DFT-HSE06 predicts that tetragonal GaKS4Sn in I-4 ((001)-plane biaxial strain: +1.5%) has a calculated lowest direct bandgap of 3.434 eV. Experimentally, unstrained GaKS4Sn (cubic, Pa-3) has a band gap of 2.1 eV. DFT-HSE06 gives trigonal AlBP2 in P3m1 (under 1.5 GPa) a calculated lowest direct bandgap of 2.194 eV.